DFT results

Within r2SCAN meta-GGA, an In atom (neighbours O at 2.01, 2.03, 2.17 and 2.54 Å; H at 1.82 Å; nearest metal Ga at 2.97 Å; 1.62 Å from the defect) at an O vacancy holding one H (charge 0; as H on metal; the missing O was bonded to 2 In, 1 Ga and 1 Zn; nearest metals In at 1.6 Å, Ga at 2.3 Å, Zn at 2.3 Å, In at 2.4 Å and Ga at 3.4 Å) in amorphous InGaZnO4 (cooled at 3 K/ps) (remark: not checked against measurements; a learned potential made the glass; it may ionize in a larger cell; this method's Ga and In couplings were 30 to 70% too small in two measured radicals; the isotropic part lacks core polarization; this form is never the stable one in HSE06) is found to have a ¹¹⁵In hyperfine tensor average (Axx + Ayy + Azz)/3 of -52.7 MHz, a ¹¹⁵In hyperfine interaction along the principal axis of weakest coupling of -37.2 MHz, a principal hyperfine parameter Aii of ¹¹⁵In (second largest in magnitude) of -60.2 MHz and a ¹¹⁵In hyperfine interaction along the principal axis of strongest coupling of -60.8 MHz.